Relaxed structures from a DFT study of the reaction N-H* + Si2Cl6 → N-Si(SiCl3)Cl2* + HCl (first ligand exchange; SiCl3 = trichlorosilyl) on AlN(10-10), with one NH2 on each top Al and one H on each top N

They can include metastable forms, forms that only their symmetry keeps from distorting, and reference structures, such as a clean host or a free molecule. Many lattices were held, and may come from another functional. Learned potentials proposed many of the starting structures, and made any amorphous part.

A slab (48 Al, 5 Cl, 35 H, 60 N and 2 Si atoms), relaxed in r2SCAN+rVV10 with the first 72 atoms held:
150
Lattice="10.556 0 0 -4.6852 8.7729 0 0 0 32.5" pbc="T T F"
H 1.182 0.505 6
H 3.92 1.971 6
H 6.657 3.428 6
H -1.161 4.895 6
H 1.577 6.352 6
H 4.315 7.818 6
H 2.739 0.37 6.476
H 5.476 1.83 6.475
H 8.215 3.294 6.476
H 0.396 4.754 6.476
H 3.135 6.218 6.476
H 5.872 7.679 6.476
N 1.778 0.233 6.77
N 4.515 1.695 6.77
N 7.253 3.156 6.77
N -0.566 4.62 6.77
N 2.173 6.081 6.771
N 4.91 7.544 6.77
H 8.093 1.277 7.665
H 0.274 2.738 7.665
H 3.012 4.201 7.665
H 5.75 5.662 7.665
H -2.068 7.125 7.665
H 0.67 8.586 7.665
Al 1.391 0.721 8.49
Al 4.128 2.183 8.49
Al 6.866 3.645 8.49
Al -0.952 5.107 8.49
Al 1.786 6.569 8.49
Al 4.524 8.031 8.49
N 8.298 0.921 8.608
N 0.48 2.384 8.607
N 3.218 3.846 8.607
N 5.956 5.308 8.607
N -1.863 6.77 8.607
N 0.875 8.232 8.607
N 3.023 0.95 9.423
N 5.761 2.412 9.423
N -2.057 3.875 9.423
N 0.681 5.337 9.423
N 3.418 6.799 9.423
N -4.4 8.261 9.423
Al 6.633 0.752 9.457
Al 9.371 2.214 9.457
Al 1.553 3.676 9.457
Al 4.29 5.138 9.457
Al 7.028 6.6 9.457
Al -0.79 8.062 9.457
Al 0.003 0.001 11.213
N 6.924 0.212 11.232
Al 2.741 1.463 11.213
N -0.894 1.674 11.232
Al 5.479 2.925 11.213
N 1.844 3.136 11.232
Al -2.339 4.387 11.213
N 4.581 4.598 11.232
Al 0.398 5.849 11.213
N -3.237 6.06 11.232
Al 3.136 7.311 11.213
N -0.499 7.522 11.232
Al 5.278 0.001 12.131
N 1.648 0.214 12.116
Al 8.016 1.463 12.131
N 4.386 1.676 12.116
Al 0.198 2.925 12.131
N 7.124 3.138 12.116
Al 2.936 4.387 12.131
N -0.694 4.6 12.116
Al 5.673 5.849 12.131
N 2.043 6.062 12.116
Al -2.145 7.311 12.131
N 4.781 7.524 12.116
Al 1.366 0.73 13.905
N 8.297 0.943 13.916
Al 4.105 2.193 13.903
N 0.474 2.406 13.919
Al 6.848 3.66 13.901
N 3.212 3.868 13.919
Al -0.972 5.119 13.908
N 5.955 5.335 13.92
Al 1.765 6.58 13.906
N -1.863 6.793 13.923
Al 4.504 8.041 13.907
N 0.869 8.252 13.915
Al 6.648 0.731 14.802
N 3.013 0.936 14.798
Al -1.171 2.193 14.823
N 5.757 2.405 14.787
Al 1.566 3.657 14.819
N -2.062 3.869 14.804
Al 4.306 5.122 14.817
N 0.673 5.333 14.814
Al -3.508 6.584 14.829
N 3.408 6.792 14.804
Al -0.77 8.04 14.823
N -4.408 8.256 14.81
Al 10.541 0.019 16.591
N 6.92 0.203 16.584
Al 2.716 1.482 16.568
N 9.653 1.676 16.615
Al 5.466 2.959 16.555
N 1.839 3.137 16.603
Al 8.193 4.409 16.578
N 4.589 4.609 16.598
Al 0.394 5.868 16.594
N -3.215 6.075 16.62
Al 3.126 7.321 16.584
N -0.472 7.532 16.627
N 1.656 0.191 17.438
N 4.389 1.667 17.383
N 7.126 3.113 17.411
N -0.696 4.581 17.427
N 2.055 6.03 17.447
N 4.789 7.494 17.423
Al 5.3 0.03 17.5
Al 8.002 1.439 17.517
Al 0.212 2.905 17.539
Al 2.965 4.348 17.54
Al 5.698 5.832 17.548
Al -2.112 7.306 17.565
H 4.135 2.082 18.301
H 1.435 0.542 18.381
H 6.903 3.468 18.356
H -0.849 4.84 18.404
H 1.971 6.297 18.439
H 4.602 7.823 18.38
N 8.181 0.881 19.243
N 3.371 3.723 19.205
N 6.06 5.291 19.247
N 0.499 2.45 19.263
N -1.726 7.061 19.328
N 0.937 8.741 19.399
H 9.116 1.104 19.585
H 1.437 2.391 19.638
H 4.307 3.923 19.551
H 6.959 5.61 19.599
H 5.052 0.753 19.725
H -1.235 6.308 19.792
H 0.41 7.949 19.778
H -0.122 2.609 20.048
H 2.74 3.875 19.983
H 5.398 5.503 19.987
H -2.3 7.508 20.035
Si 7.231 0.186 20.483
Cl 2.527 6.761 20.671
Cl 6.003 8.091 21.338
Cl 6.037 1.4 21.802
Si 8.966 0.235 22.119
Cl -0.98 2.185 22.502
Cl 3.923 8.122 23.922

A slab (48 Al, 5 Cl, 35 H, 60 N and 2 Si atoms), relaxed in r2SCAN+rVV10 with the first 72 atoms held:
150
Lattice="10.556 0 0 -4.6852 8.7729 0 0 0 32.5" pbc="T T F"
H 1.182 0.505 6
H 3.919 1.971 6
H 6.657 3.428 6
H -1.161 4.895 6
H 1.577 6.352 6
H 4.315 7.818 6
H 2.739 0.37 6.476
H 5.476 1.83 6.475
H 8.215 3.294 6.476
H 0.396 4.754 6.476
H 3.135 6.218 6.476
H 5.872 7.679 6.476
N 1.778 0.233 6.77
N 4.515 1.695 6.77
N 7.253 3.156 6.771
N -0.566 4.62 6.77
N 2.173 6.081 6.771
N 4.91 7.544 6.77
H 8.093 1.277 7.665
H 0.274 2.738 7.665
H 3.012 4.201 7.665
H 5.75 5.662 7.665
H -2.068 7.125 7.665
H 0.67 8.586 7.665
Al 1.391 0.721 8.49
Al 4.128 2.183 8.49
Al 6.866 3.645 8.49
Al -0.952 5.107 8.49
Al 1.786 6.569 8.49
Al 4.524 8.031 8.49
N 8.298 0.921 8.607
N 0.48 2.384 8.607
N 3.218 3.846 8.607
N 5.956 5.308 8.607
N -1.863 6.77 8.607
N 0.875 8.232 8.607
N 3.023 0.95 9.423
N 5.761 2.412 9.423
N -2.057 3.875 9.423
N 0.681 5.337 9.423
N 3.418 6.799 9.423
N -4.4 8.261 9.423
Al 6.633 0.752 9.457
Al 9.371 2.214 9.457
Al 1.553 3.676 9.457
Al 4.29 5.138 9.457
Al 7.028 6.6 9.457
Al -0.79 8.062 9.457
Al 0.003 0.001 11.213
N 6.924 0.212 11.232
Al 2.741 1.463 11.213
N -0.894 1.674 11.232
Al 5.479 2.925 11.213
N 1.843 3.136 11.232
Al -2.339 4.387 11.213
N 4.581 4.598 11.232
Al 0.398 5.849 11.213
N -3.237 6.06 11.232
Al 3.136 7.311 11.213
N -0.499 7.522 11.232
Al 5.278 0.001 12.131
N 1.648 0.213 12.116
Al 8.016 1.463 12.131
N 4.386 1.676 12.116
Al 0.198 2.925 12.131
N 7.124 3.138 12.116
Al 2.936 4.387 12.131
N -0.694 4.6 12.116
Al 5.673 5.849 12.131
N 2.043 6.062 12.116
Al -2.145 7.311 12.131
N 4.781 7.524 12.116
Al 1.369 0.731 13.904
N 8.295 0.942 13.918
Al 4.106 2.194 13.906
N 0.479 2.407 13.917
Al 6.844 3.656 13.903
N 3.214 3.868 13.919
Al -0.973 5.118 13.906
N 5.951 5.33 13.916
Al 1.763 6.581 13.904
N -1.863 6.793 13.921
Al 4.502 8.042 13.905
N 0.871 8.256 13.92
Al 6.649 0.733 14.819
N 3.015 0.94 14.805
Al -1.166 2.193 14.815
N 5.753 2.405 14.803
Al 1.569 3.657 14.821
N 8.49 3.864 14.798
Al 4.306 5.119 14.82
N 0.674 5.332 14.806
Al -3.512 6.578 14.817
N 3.407 6.792 14.805
Al -0.771 8.042 14.825
N -4.407 8.252 14.801
Al -0.009 0.017 16.577
N 6.925 0.22 16.612
Al 2.715 1.483 16.577
N -0.88 1.677 16.597
Al 5.463 2.951 16.576
N 1.85 3.144 16.608
Al 8.2 4.402 16.575
N 4.588 4.607 16.606
Al 0.38 5.865 16.582
N -3.232 6.061 16.599
Al 3.118 7.334 16.577
N -0.482 7.534 16.625
N 1.658 0.178 17.432
N 4.378 1.669 17.42
N 7.129 3.108 17.429
N -0.689 4.567 17.414
N 2.044 6.044 17.436
N 4.784 7.498 17.419
Al 5.285 0.023 17.531
Al 8.048 1.452 17.531
Al 0.217 2.911 17.542
Al 2.959 4.372 17.543
Al 5.694 5.836 17.54
Al -2.128 7.282 17.538
H 1.451 0.543 18.374
H 4.16 2.038 18.359
H 6.918 3.466 18.372
H -0.919 4.932 18.353
H 1.885 6.341 18.404
H 4.584 7.838 18.37
N 8.456 0.913 19.23
N -1.716 6.673 19.211
N 0.603 2.403 19.251
N 3.339 3.902 19.257
N 6.075 5.351 19.253
N 1.033 8.514 19.317
H 2.065 8.46 19.362
H 9.446 0.958 19.463
H -0.767 6.865 19.515
H 1.558 2.546 19.566
H 4.3 4.004 19.572
H 7.036 5.422 19.568
H 7.965 1.303 20.026
H -0.011 2.618 20.027
H 2.736 4.103 20.045
H 5.471 5.567 20.035
H -2.305 6.919 19.997
Si 5.247 0.255 20.847
Cl 3.238 0.601 21.029
Cl 6.117 2.037 21.469
Cl 3.28 7.078 21.92
Cl 0.317 5.631 21.965
Si 1.294 7.394 22.341
Cl 1.097 7.853 24.312

A slab (48 Al, 6 Cl, 36 H, 60 N and 2 Si atoms), relaxed in r2SCAN+rVV10 with the first 72 atoms held:
152
Lattice="10.556 0 0 -4.6852 8.7729 0 0 0 32.5" pbc="T T F"
H 1.182 0.505 6
H 3.919 1.971 6
H 6.657 3.428 6
H -1.161 4.895 6
H 1.577 6.352 6
H 4.315 7.818 6
H 2.739 0.37 6.476
H 5.476 1.83 6.475
H 8.215 3.294 6.476
H 0.396 4.754 6.476
H 3.135 6.218 6.476
H 5.872 7.679 6.476
N 1.778 0.233 6.77
N 4.515 1.695 6.77
N 7.253 3.156 6.771
N -0.566 4.62 6.77
N 2.173 6.081 6.771
N 4.91 7.544 6.77
H 8.093 1.277 7.665
H 0.274 2.738 7.665
H 3.012 4.201 7.665
H 5.75 5.662 7.665
H -2.068 7.125 7.665
H 0.67 8.586 7.665
Al 1.391 0.721 8.49
Al 4.128 2.183 8.49
Al 6.866 3.645 8.49
Al -0.952 5.107 8.49
Al 1.786 6.569 8.49
Al 4.524 8.031 8.49
N 8.298 0.921 8.607
N 0.48 2.384 8.607
N 3.218 3.846 8.607
N 5.956 5.308 8.607
N -1.863 6.77 8.607
N 0.875 8.232 8.607
N 3.023 0.95 9.423
N 5.761 2.412 9.423
N -2.057 3.875 9.423
N 0.681 5.337 9.423
N 3.418 6.799 9.423
N -4.4 8.261 9.423
Al 6.633 0.752 9.457
Al 9.371 2.214 9.457
Al 1.553 3.676 9.457
Al 4.29 5.138 9.457
Al 7.028 6.6 9.457
Al -0.79 8.062 9.457
Al 0.003 0.001 11.213
N 6.924 0.212 11.232
Al 2.741 1.463 11.213
N -0.894 1.674 11.232
Al 5.479 2.925 11.213
N 1.843 3.136 11.232
Al -2.339 4.387 11.213
N 4.581 4.598 11.232
Al 0.398 5.849 11.213
N -3.237 6.06 11.232
Al 3.136 7.311 11.213
N -0.499 7.522 11.232
Al 5.278 0.001 12.131
N 1.648 0.213 12.116
Al 8.016 1.463 12.131
N 4.386 1.676 12.116
Al 0.198 2.925 12.131
N 7.124 3.138 12.116
Al 2.936 4.387 12.131
N -0.694 4.6 12.116
Al 5.673 5.849 12.131
N 2.043 6.062 12.116
Al -2.145 7.311 12.131
N 4.781 7.524 12.116
Al 1.369 0.732 13.907
N 8.298 0.942 13.918
Al 4.105 2.193 13.906
N 0.473 2.405 13.917
Al 6.848 3.659 13.903
N 3.211 3.866 13.918
Al -0.973 5.119 13.908
N 5.954 5.332 13.917
Al 1.764 6.58 13.902
N -1.866 6.794 13.922
Al 4.508 8.042 13.906
N 0.869 8.254 13.918
Al 6.65 0.729 14.803
N 3.011 0.941 14.804
Al -1.166 2.192 14.82
N 5.761 2.403 14.795
Al 1.561 3.658 14.821
N 8.491 3.864 14.807
Al 4.306 5.117 14.813
N 0.673 5.337 14.802
Al -3.511 6.58 14.825
N 3.413 6.792 14.795
Al -0.776 8.044 14.826
N -4.406 8.256 14.816
Al -0.004 0.015 16.597
N 6.932 0.2 16.597
Al 2.72 1.496 16.579
N 9.658 1.664 16.614
Al 5.458 2.953 16.565
N 1.818 3.133 16.601
Al -2.351 4.419 16.583
N 4.584 4.598 16.592
Al 0.387 5.873 16.584
N -3.23 6.07 16.61
Al 3.129 7.309 16.571
N -0.483 7.542 16.627
N 1.662 0.201 17.448
N 4.395 1.666 17.398
N 7.131 3.114 17.425
N -0.69 4.597 17.41
N 2.055 6.032 17.412
N 4.792 7.493 17.422
Al 5.294 0.033 17.49
Al 8.012 1.444 17.483
Al 2.948 4.345 17.537
Al 5.688 5.812 17.543
Al 0.183 2.928 17.555
Al -2.122 7.286 17.568
H 4.169 2.118 18.316
H -0.894 4.991 18.346
H 1.528 0.492 18.421
H 6.951 3.363 18.405
H 2.004 6.289 18.408
H 4.583 7.652 18.413
N 3.214 3.653 19.182
N 8.148 0.984 19.328
N 0.19 2.606 19.328
N 5.917 5.487 19.297
N -1.809 6.711 19.261
N 0.822 8.575 19.378
H 8.974 0.4 19.472
H -2.626 6.23 19.643
H 0.65 7.604 19.648
H 8.469 1.871 19.737
H 2.409 3.291 19.683
H 4.709 0.301 19.782
H 3.836 4.1 19.842
H 6.056 4.598 19.761
H 0.394 1.78 19.874
H 0.106 3.372 19.987
H 5.536 6.121 19.991
H -1.398 7.232 20.025
Cl 3.025 6.98 20.339
Si 6.881 0.307 20.67
Cl 6.061 2.372 20.699
Cl 5.787 8.656 21.436
Cl 0.801 8.399 22.21
Si 8.657 0.633 22.266
Cl 9.1 2.622 22.589
Cl 3.822 8.483 24.066

A slab (48 Al, 6 Cl, 36 H, 60 N and 2 Si atoms), relaxed in r2SCAN+rVV10 with the first 72 atoms held:
152
Lattice="10.556 0 0 -4.6852 8.7729 0 0 0 32.5" pbc="T T F"
H 1.182 0.505 6
H 3.919 1.971 6
H 6.657 3.428 6
H -1.161 4.895 6
H 1.577 6.352 6
H 4.315 7.818 6
H 2.739 0.37 6.476
H 5.476 1.83 6.475
H 8.215 3.294 6.476
H 0.396 4.754 6.476
H 3.135 6.218 6.476
H 5.872 7.679 6.476
N 1.778 0.233 6.77
N 4.515 1.695 6.77
N 7.253 3.156 6.771
N -0.566 4.62 6.77
N 2.173 6.081 6.771
N 4.91 7.544 6.77
H 8.093 1.277 7.665
H 0.274 2.738 7.665
H 3.012 4.201 7.665
H 5.75 5.662 7.665
H -2.068 7.125 7.665
H 0.67 8.586 7.665
Al 1.391 0.721 8.49
Al 4.128 2.183 8.49
Al 6.866 3.645 8.49
Al -0.952 5.107 8.49
Al 1.786 6.569 8.49
Al 4.524 8.031 8.49
N 8.298 0.921 8.607
N 0.48 2.384 8.607
N 3.218 3.846 8.607
N 5.956 5.308 8.607
N -1.863 6.77 8.607
N 0.875 8.232 8.607
N 3.023 0.95 9.423
N 5.761 2.412 9.423
N -2.057 3.875 9.423
N 0.681 5.337 9.423
N 3.418 6.799 9.423
N -4.4 8.261 9.423
Al 6.633 0.752 9.457
Al 9.371 2.214 9.457
Al 1.553 3.676 9.457
Al 4.29 5.138 9.457
Al 7.028 6.6 9.457
Al -0.79 8.062 9.457
Al 0.003 0.001 11.213
N 6.924 0.212 11.232
Al 2.741 1.463 11.213
N -0.894 1.674 11.232
Al 5.479 2.925 11.213
N 1.843 3.136 11.232
Al -2.339 4.387 11.213
N 4.581 4.598 11.232
Al 0.398 5.849 11.213
N -3.237 6.06 11.232
Al 3.136 7.311 11.213
N -0.499 7.522 11.232
Al 5.278 0.001 12.131
N 1.648 0.213 12.116
Al 8.016 1.463 12.131
N 4.386 1.676 12.116
Al 0.198 2.925 12.131
N 7.124 3.138 12.116
Al 2.936 4.387 12.131
N -0.694 4.6 12.116
Al 5.673 5.849 12.131
N 2.043 6.062 12.116
Al -2.145 7.311 12.131
N 4.781 7.524 12.116
Al 1.369 0.733 13.902
N 8.294 0.942 13.918
Al 4.108 2.193 13.905
N 0.471 2.405 13.92
Al 6.849 3.659 13.906
N 3.209 3.866 13.919
Al -0.972 5.119 13.907
N 5.954 5.333 13.917
Al 1.764 6.579 13.906
N -1.861 6.794 13.918
Al 4.502 8.042 13.905
N 0.871 8.252 13.919
Al 6.648 0.729 14.81
N 3.015 0.937 14.797
Al 9.381 2.194 14.822
N 5.76 2.402 14.794
Al 1.56 3.657 14.824
N -2.061 3.87 14.81
Al 4.304 5.119 14.813
N 0.671 5.333 14.806
Al -3.504 6.584 14.816
N 3.41 6.795 14.806
Al -0.77 8.038 14.826
N -4.408 8.256 14.802
Al 10.537 0.027 16.571
N 6.921 0.205 16.609
Al 2.721 1.496 16.565
N 9.635 1.665 16.618
Al 5.467 2.949 16.567
N 1.819 3.132 16.608
Al -2.345 4.417 16.591
N 4.593 4.599 16.589
Al 0.401 5.858 16.594
N -3.206 6.08 16.598
Al 3.115 7.315 16.588
N -0.474 7.524 16.628
N 1.642 0.211 17.41
N 4.392 1.657 17.396
N 7.133 3.12 17.421
N -0.684 4.586 17.436
N 2.073 6.02 17.424
N 4.79 7.5 17.4
Al 5.284 0.023 17.503
Al 7.992 1.456 17.518
Al 2.965 4.339 17.537
Al 5.709 5.827 17.496
Al 0.184 2.897 17.563
Al -2.122 7.319 17.556
H 4.121 2.086 18.313
H 1.546 0.525 18.379
H 6.914 3.484 18.364
H -0.784 4.878 18.418
H 1.865 6.15 18.434
H 4.739 7.67 18.407
N 3.347 3.649 19.169
N 6.076 5.438 19.204
N 0.101 2.485 19.332
N -1.824 7.183 19.33
N 7.985 0.918 19.363
N 0.838 8.562 19.396
H 8.457 0.018 19.458
H 4.228 3.837 19.631
H 6.974 5.697 19.597
H 1.06 7.556 19.653
H -0.146 8.549 19.72
H 8.67 1.566 19.788
H 0.505 1.685 19.802
H -1.129 6.609 19.807
H 2.627 3.676 19.882
H 0.233 3.276 19.963
H 5.405 5.367 19.953
H -2.495 7.49 20.023
Cl 0.913 5.661 20.34
Si 6.447 0.752 20.641
Cl 6.419 2.827 20.703
Cl 4.743 7.522 21.266
Cl 4.746 0.607 22.027
Si 3.172 8.509 22.238
Cl 8.728 1.287 23.243
Cl 2.397 7.19 23.549

A slab (48 Al, 6 Cl, 36 H, 60 N and 2 Si atoms), relaxed in r2SCAN+rVV10 with the first 72 atoms held:
152
Lattice="10.556 0 0 -4.6852 8.7729 0 0 0 32.5" pbc="T T F"
H 1.182 0.505 6
H 3.919 1.971 6
H 6.657 3.428 6
H -1.161 4.895 6
H 1.577 6.352 6
H 4.315 7.818 6
H 2.739 0.37 6.476
H 5.476 1.83 6.475
H 8.215 3.294 6.476
H 0.396 4.754 6.476
H 3.135 6.218 6.476
H 5.872 7.679 6.476
N 1.778 0.233 6.77
N 4.515 1.695 6.77
N 7.253 3.156 6.771
N -0.566 4.62 6.77
N 2.173 6.081 6.771
N 4.91 7.544 6.77
H 8.093 1.277 7.665
H 0.274 2.738 7.665
H 3.012 4.201 7.665
H 5.75 5.662 7.665
H -2.068 7.125 7.665
H 0.67 8.586 7.665
Al 1.391 0.721 8.49
Al 4.128 2.183 8.49
Al 6.866 3.645 8.49
Al -0.952 5.107 8.49
Al 1.786 6.569 8.49
Al 4.524 8.031 8.49
N 8.298 0.921 8.607
N 0.48 2.384 8.607
N 3.218 3.846 8.607
N 5.956 5.308 8.607
N -1.863 6.77 8.607
N 0.875 8.232 8.607
N 3.023 0.95 9.423
N 5.761 2.412 9.423
N -2.057 3.875 9.423
N 0.681 5.337 9.423
N 3.418 6.799 9.423
N -4.4 8.261 9.423
Al 6.633 0.752 9.457
Al 9.371 2.214 9.457
Al 1.553 3.676 9.457
Al 4.29 5.138 9.457
Al 7.028 6.6 9.457
Al -0.79 8.062 9.457
Al 0.003 0.001 11.213
N 6.924 0.212 11.232
Al 2.741 1.463 11.213
N -0.894 1.674 11.232
Al 5.479 2.925 11.213
N 1.843 3.136 11.232
Al -2.339 4.387 11.213
N 4.581 4.598 11.232
Al 0.398 5.849 11.213
N -3.237 6.06 11.232
Al 3.136 7.311 11.213
N -0.499 7.522 11.232
Al 5.278 0.001 12.131
N 1.648 0.213 12.116
Al 8.016 1.463 12.131
N 4.386 1.676 12.116
Al 0.198 2.925 12.131
N 7.124 3.138 12.116
Al 2.936 4.387 12.131
N -0.694 4.6 12.116
Al 5.673 5.849 12.131
N 2.043 6.062 12.116
Al -2.145 7.311 12.131
N 4.781 7.524 12.116
Al 1.37 0.731 13.904
N 8.29 0.942 13.921
Al 4.11 2.194 13.902
N 0.472 2.404 13.917
Al 6.85 3.656 13.907
N 3.212 3.868 13.915
Al -0.972 5.119 13.907
N 5.953 5.329 13.915
Al 1.765 6.581 13.908
N -1.863 6.794 13.92
Al 4.5 8.042 13.905
N 0.871 8.252 13.922
Al 6.647 0.726 14.823
N 3.023 0.937 14.796
Al 9.382 2.195 14.821
N 5.758 2.4 14.797
Al 1.562 3.657 14.812
N -2.06 3.872 14.808
Al 4.304 5.121 14.811
N 0.672 5.336 14.809
Al -3.511 6.579 14.813
N 3.408 6.796 14.813
Al -0.771 8.037 14.827
N 6.146 8.251 14.798
Al 10.538 0.027 16.568
N 6.913 0.199 16.627
Al 2.724 1.491 16.562
N 9.645 1.668 16.607
Al 5.471 2.953 16.568
N 1.835 3.131 16.586
Al -2.346 4.406 16.594
N 4.585 4.601 16.585
Al 0.392 5.861 16.595
N -3.223 6.067 16.598
Al 3.122 7.32 16.598
N -0.492 7.526 16.638
N 1.644 0.212 17.393
N 4.392 1.669 17.42
N 7.134 3.108 17.413
N -0.681 4.577 17.438
N 2.066 6.029 17.435
N 4.802 7.495 17.425
Al 5.277 0.022 17.526
Al 8.011 1.449 17.544
Al 0.21 2.889 17.541
Al 2.951 4.342 17.515
Al 5.7 5.808 17.518
Al -2.165 7.32 17.526
H 1.47 0.618 18.329
H 4.23 2.097 18.349
H 6.907 3.528 18.335
H -0.737 4.843 18.432
H 1.878 6.161 18.44
H 4.662 7.73 18.409
N 0.482 2.286 19.242
N 3.245 3.736 19.199
N 6.003 5.191 19.187
N 8.056 0.989 19.319
N -1.962 7.193 19.339
N 0.495 8.348 19.395
H 2.617 2.994 19.499
H -0.584 8.088 19.459
H -0.27 1.732 19.635
H 0.806 7.349 19.574
H 8.701 0.299 19.683
H 5.291 4.644 19.655
H 0.685 3.005 19.935
H 6.611 5.628 19.865
H -1.53 6.432 19.861
H -2.654 7.629 19.938
H 8.1 1.773 19.963
H 3.209 4.409 19.959
Cl 0.668 5.526 20.418
Si 5.61 0.304 20.94
Cl 5.716 2.34 20.905
Cl 3.976 6.916 20.943
Si 2.756 8.132 22.076
Cl -0.692 8.713 22.163
Cl 8.626 0.903 22.715
Cl 2.162 7.072 23.694

A slab (48 Al, 6 Cl, 36 H, 60 N and 2 Si atoms), relaxed in r2SCAN+rVV10 with the first 72 atoms held:
152
Lattice="10.556 0 0 -4.6852 8.7729 0 0 0 32.5" pbc="T T F"
H 1.182 0.505 6
H 3.919 1.971 6
H 6.657 3.428 6
H -1.161 4.895 6
H 1.577 6.352 6
H 4.315 7.818 6
H 2.739 0.37 6.476
H 5.476 1.83 6.475
H 8.215 3.294 6.476
H 0.396 4.754 6.476
H 3.135 6.218 6.476
H 5.872 7.679 6.476
N 1.778 0.233 6.77
N 4.515 1.695 6.77
N 7.253 3.156 6.771
N -0.566 4.62 6.77
N 2.173 6.081 6.771
N 4.91 7.544 6.77
H 8.093 1.277 7.665
H 0.274 2.738 7.665
H 3.012 4.201 7.665
H 5.75 5.662 7.665
H -2.068 7.125 7.665
H 0.67 8.586 7.665
Al 1.391 0.721 8.49
Al 4.128 2.183 8.49
Al 6.866 3.645 8.49
Al -0.952 5.107 8.49
Al 1.786 6.569 8.49
Al 4.524 8.031 8.49
N 8.298 0.921 8.607
N 0.48 2.384 8.607
N 3.218 3.846 8.607
N 5.956 5.308 8.607
N -1.863 6.77 8.607
N 0.875 8.232 8.607
N 3.023 0.95 9.423
N 5.761 2.412 9.423
N -2.057 3.875 9.423
N 0.681 5.337 9.423
N 3.418 6.799 9.423
N -4.4 8.261 9.423
Al 6.633 0.752 9.457
Al 9.371 2.214 9.457
Al 1.553 3.676 9.457
Al 4.29 5.138 9.457
Al 7.028 6.6 9.457
Al -0.79 8.062 9.457
Al 0.003 0.001 11.213
N 6.924 0.212 11.232
Al 2.741 1.463 11.213
N -0.894 1.674 11.232
Al 5.479 2.925 11.213
N 1.843 3.136 11.232
Al -2.339 4.387 11.213
N 4.581 4.598 11.232
Al 0.398 5.849 11.213
N -3.237 6.06 11.232
Al 3.136 7.311 11.213
N -0.499 7.522 11.232
Al 5.278 0.001 12.131
N 1.648 0.213 12.116
Al 8.016 1.463 12.131
N 4.386 1.676 12.116
Al 0.198 2.925 12.131
N 7.124 3.138 12.116
Al 2.936 4.387 12.131
N -0.694 4.6 12.116
Al 5.673 5.849 12.131
N 2.043 6.062 12.116
Al -2.145 7.311 12.131
N 4.781 7.524 12.116
Al 1.372 0.73 13.903
N 8.29 0.942 13.919
Al 4.11 2.197 13.902
N 0.477 2.406 13.915
Al 6.848 3.655 13.907
N 3.215 3.871 13.916
Al -0.974 5.119 13.907
N 5.951 5.326 13.919
Al 1.764 6.581 13.907
N -1.866 6.792 13.923
Al 4.501 8.041 13.903
N 0.871 8.253 13.922
Al 6.647 0.727 14.825
N 3.025 0.942 14.792
Al -1.17 2.196 14.813
N 5.756 2.403 14.805
Al 1.566 3.663 14.814
N -2.065 3.872 14.812
Al 4.305 5.119 14.82
N 0.668 5.337 14.807
Al 7.043 6.572 14.819
N 3.409 6.793 14.807
Al -0.771 8.04 14.823
N 6.15 8.244 14.789
Al 10.537 0.02 16.558
N 6.906 0.206 16.622
Al 2.719 1.504 16.555
N 9.658 1.673 16.586
Al 5.469 2.952 16.575
N 1.851 3.154 16.589
Al -2.335 4.399 16.6
N 4.592 4.6 16.605
Al 0.383 5.854 16.595
N -3.226 6.054 16.62
Al 3.12 7.329 16.587
N -0.5 7.519 16.634
N 1.654 0.207 17.371
N 4.383 1.677 17.42
N 7.141 3.103 17.426
N -0.676 4.559 17.446
N 2.044 6.049 17.421
N 4.793 7.495 17.415
Al 8.041 1.426 17.527
Al 0.23 2.876 17.538
Al 2.954 4.378 17.541
Al 5.682 5.829 17.546
Al -2.163 7.34 17.479
Al 5.269 0.006 17.555
H 1.428 0.671 18.286
H 4.173 1.987 18.374
H 6.942 3.353 18.397
H 1.907 6.268 18.414
H 4.644 7.895 18.357
H -0.697 4.818 18.45
N 8.34 0.819 19.216
N 0.567 2.14 19.165
N 3.149 4.123 19.303
N 6.016 5.552 19.327
N -2.188 7.058 19.372
N 0.643 8.38 19.351
H 7.684 0.118 19.541
H -0.149 1.588 19.621
H -3.139 6.668 19.598
H 0.568 7.367 19.564
H 6.633 4.843 19.704
H 3.827 3.593 19.827
H -1.474 6.427 19.794
H 1.06 2.684 19.863
H 2.421 4.44 19.937
H 5.167 5.498 19.884
H -2.081 7.935 19.884
H 8.507 1.44 19.999
Cl 0.214 5.428 20.442
Cl 5.762 2.38 20.681
Si 5.319 0.355 20.854
Cl 3.41 6.89 21.511
Cl 3.467 0.389 21.783
Si 2.157 8.229 22.418
Cl 8.006 0.971 23.145
Cl 1.213 7.319 23.962
